First-principles data

cubic NbW (Fd-3m, no. 227) / PET-OMat-S (machine-learned potential) / ΔE relative to Cmmm -15.74 meV atom⁻¹
tetragonal V3AuCu (I4mm, no. 107) / DFT (PBEsol) (remark: doubtful) / out-of-plane (c-axis) ρλ product 14.38 10⁻¹⁶ Ω m²
tetragonal LiSr2AgO4 (P4/mmm, no. 123) / SG4 (remark: doubtful) / hole effective mass (harmonic mean over directions) 0.966 m_0
monoclinic CsPdI3 (C2/m, no. 12) / DFT (PBEsol) / V/N 42.3 Å3/atom
tetragonal ordered Rb2Te0.5Se0.5 (P4/mmm, no. 123) / SevenNet-0 (machine-learned potential) / V/N 48.8 Å3/atom
rhombohedral HfS2 (R-3m, no. 166), [0001] axis strained uniaxially by -0.5% / DFT-LDA / V/N 21.3 Å3/atom
orthorhombic NbAu (Pmma, no. 51), lattice parameters set to NbPt values / r2SCAN meta-GGA / mean NN distance 2.788 Å / mean bond length between the Au site and its 12 nearest neighbours 2.841 Å
monoclinic NaLiZnSe2 (Cm, no. 8) / evGW0@r²SCAN / theoretical band gap 3.02 eV
hexagonal BaCdCu (P-6m2, no. 187) / DFT-LDA / DOS within ~0.2 eV of EF 0.630 states/eV per atom / mean carrier speed at the Fermi energy 5.654 10⁵ m/s
ZrTiN2 (C2/m) / SevenNet-0 (machine-learned potential) / maximum phonon frequency at Γ (simulation cell) 542.2 1/cm
Mg2HgSTe2 (Imm2) / GW (G0W0@HSE06) / theoretical band gap 2.24 eV
orthorhombic Nb3W3Mo3Mn2Fe (Imm2, no. 44) / r2SCAN meta-GGA (remark: doubtful) / DOS within ~0.4 eV of EF 0.561 states/eV per atom / near-EF spin polarization 12.03 % / maximum phonon frequency at Γ (simulation cell) 269.5 1/cm / maximum local spin moment 2.303 μ_B / energy of mixing ΔE_mix (reference states: NbWMoMn and NbWMoFe, both in space group F-43m) 3.950 meV atom⁻¹
tetragonal BaCo2GeP (I4mm, no. 107) / r²SCAN+rVV10 / enthalpy of formation -0.63 eV per atom
ZrNi2P2 (I4/mmm) / DFT (PBEsol) / enthalpy of formation -0.97 eV per atom
LaPd2Pt2Ag (Imm2) / BEEF-vdW / DOS within ~0.4 eV of EF 0.673 states/eV per atom
MoCo2 (Cmcm) / DFT (PBEsol) / DOS within ~0.2 eV of EF 1.106 states/eV per atom / modulus of rigidity (Hill average) 133.8 GPa / VRH-averaged elastic modulus E 347.1 GPa / Poisson's ratio (Voigt–Reuss–Hill average) 0.298 / polycrystalline longitudinal sound velocity 6.755 km/s / transverse acoustic velocity vT in polycrystalline form 3.626 km/s